When a shorted metal-ferroelectric-metal structure of Pca2_1 Hf0.5Zr0.5O2(001) with N-terminated TaN(111) as top and bottom electrodes (8 cation planes thick, ordered alloy, rock-salt TaN strained to fit the film, abrupt single-domain model, polarization counted from cubic fluorite, polarity named as it started, at the interface that the polarization points away from) is calculated with r2SCAN+rVV10 (remark: not checked against measurements; the film didn't stay uniform, so its phase and any polarization are only the starting ones; an electrode reconstructed; the film reconstructed here), the distance between the film's outermost cation plane and the first electrode plane is 3.88 angstrom, the Δz_buckling (first electrode layer) is 0.20 angstrom, the QTAIM charge per unit area on the closer half of the electrode is 3.26 e/nm², the Bader atomic charge averaged over the film's outermost O atoms is -1.26 e and the maximum height of the film's O atoms above its outermost cation plane is 1.63 angstrom.
When a t-HfO2 (101) slab in vacuum (P42/nmc, 6 cation layers) (Miller indices referred to a 3.6 × 3.6 × 5.2 Å cell, clean surfaces, 2 Sm substituting for Hf and 1 O vacancy per 45 Å² cell, dopants in the central layers) is calculated with one-shot HSE06 on r2SCAN+rVV10 orbitals and geometries (remark: not checked against measurements; the doped film is only metastable; the k-mesh can miss a band edge; 4f levels left out), the ionization energy of the surface with the higher vacuum level is 7.90 eV, the ionization energy of the surface with the lower vacuum level is 7.45 eV, the depth of the conduction band minimum below the higher of the two surface vacuum levels is 2.51 eV, the E_vac − E_CBM on the side where the vacuum level is lower is 2.06 eV and the calculated band gap (counting any surface states) is 5.4 eV.
When gaseous GaMe3(PH3)⁻ (doublet, anion of: trimethyl(phosphine)gallium) is calculated with ωB97X-D3(BJ) (remark: the ion is at best metastable), the vibrational zero-point energy is 3.483 eV.
We ran DFT (PBEsol) on interstitial Be in alpha-quartz SiO2 [P3221] (in the lowest form on its migration path) (remark: not checked against measurements) and found that its minimum eigenvalue of the elastic dipole tensor P(q = +2), electron chemical potential at the VBM (positive for a defect that expands the host) is -1.2 eV, its intermediate principal double-force moment of the defect (elastic dipole, positive = expansive), charge +2, Fermi level at the top of the valence band is -0.8 eV and its maximum eigenvalue of the elastic dipole tensor P_ij for q = +2 and E_F = E_VBM (positive = expansive) is 0.2 eV.
We ran PBE0-D3(BJ)//ωB97X-D3(BJ) on the gas-phase dissociation SiBrI3 → SiBrI2 + I (remark: not checked against measurements) and found that its BDE at 0 K is 2.82 eV.
We ran ωB97M-V/SMD//B3LYP-D4 on the aqueous cleavage of the Si-O bond of SiF3-OSi(OH)F2 (a cluster model of SiO2) by water (3 further explicit waters, in pure water, associative path) (remark: this method missed its lab check) and found that its free energy of the pre-reaction complex with respect to the isolated reactants at 25 °C is 12.6 kJ/mol, its ΔG of the first intermediate (adduct) vs. separated reactants at 25 °C is -6.9 kJ/mol, its ΔG‡(TS2, H transfer) measured from the separated reactants at 25 °C is -2.9 kJ/mol, its ΔG(IM2) relative to isolated reactants (adduct, T = 25 °C) is -8.8 kJ/mol, its TS3 free energy vs. free reactants (H transfer with Si-O bond rupture, 25 °C) is 17.5 kJ/mol and its ΔG of the product complex vs. separated reactants (25 °C) is 8.6 kJ/mol.
We ran r2SCAN+rVV10 on a surface Al atom (bonded to 5 O; 0.7 Å below the adsorbate-free surface's top heavy atom) beside reacted AlEt3 (split into C2H5Al (on O) and 2 × C2H5 (on Al)) on clean α-Al2O3(0001) (0.73 nm⁻² coverage) (remark: other products may be lower) and found that its distance from Al to its nearest bonded O neighbour is 1.72 angstrom and its distance from Al to its farthest bonded O neighbor is 2.11 angstrom.
When Al interstitial in a-Ir45Ta55 (largest-void insertion with ionic relaxation, mean of the per-site values) is calculated with DFT (r2SCAN) (remark: this method missed its lab check; a learned potential made the glass; single hops understate the barrier to diffusion), the energy barrier of the most facile single hop is 1.50 eV.
We ran RPBE//r2SCAN+rVV10 on the reaction Cl(g) → Cl(surface) on Al(110) + 13.3 Cl/nm² (adsorbed on the bare surface) (in-plane supercell area: 0.90 nm2) (remark: r2SCAN+rVV10 missed its lab check; a rebuilt layer, which a real surface needn't reach) and found that its mean ΔE_rxn from zero up to this coverage is -3.27 eV.
We ran HSE06 on r2SCAN geometries on an O atom (of a hydroxyl; neighbours In at 2.12 Å (which has 6 O), In at 2.27 Å (5 O), In at 2.31 Å (6 O); H at 1.002 Å; 1.0 Å from the defect) at interstitial H (charge +1; as a hydroxyl; nearest metals In at 2.7 Å, In at 2.7 Å, In at 2.8 Å, In at 2.8 Å and In at 2.9 Å) in In-Ga-Zn oxide (amorphous, 10:1:1 metal atomic ratio) (remark: such values missed their lab check; a learned potential made the glass) and found that its NQCC C_Q for ¹⁷O is -4.00 MHz and its electric field gradient asymmetry parameter is 0.34.
When the reaction Ru(EtCp)(NC4H4) → C11H12NRu* + H* (by C-H scission; Ru(EtCp)(NC4H4) = (ethylcyclopentadienyl)(pyrrolyl)ruthenium) on pristine C54-TiSi2(001) (1.57 nm² supercell, gas pressure 10 Pa) is calculated with transition-state theory on r2SCAN+rVV10 (remark: this method missed its lab check on sticking probabilities; other bonds change too; the slab has a lower form), the common logarithm of the rate coefficient for the reverse process (per second) at 250 °C is 9.5.
When the gas-phase reaction BMe2(StBu) → BMe2(SH) + Me2C=CH2 is calculated with PBE0-D3(BJ) (remark: not checked against measurements), the ΔH‡ (298 K), one step is 226.4 kJ/mol and the one-step activation entropy at 298 K and 1 bar is 28 J/(mol K).